Calculated properties

TASK gives interstitial O in the Si₄O₅N₂/Si(001) interface region (1.4 Å into the Si from interface 1, bonded to 2 Si at charge 0) (remark: one site in one model; shallow levels aren't counted; the defect moves or rebonds away from this site) a stable charge across the gap of Si of 0.00 e. r²SCAN predicts that the C_O–Ti_Hf complex in monoclinic HfO₂ [P2₁/c] (q = +2, 3-fold coordinated O site, host O–Hf bond lengths 2.04–2.14 Å) has a Bader charge of Hf (one atom 2.9 Å from the defect's centre) of 2.59 e, a Bader charge of O (one atom 3.1 Å from the defect's centre) of -1.30 e, a Bader charge of O (one atom 3.2 Å from the defect's centre) of -1.33 e, a Bader charge of Hf (one atom 3.2 Å from the defect's centre) of 2.64 e, a Bader charge of O (one atom 3.3 Å from the defect's centre) of -1.33 e and a Bader charge of Hf (one atom 3.4 Å from the defect's centre) of 2.67 e.